Calculated properties

r²SCAN run on FeNi12Ga3 (P4/mmm) finished: magnetization = 0.54 T, spin polarization at the Fermi level = -51 %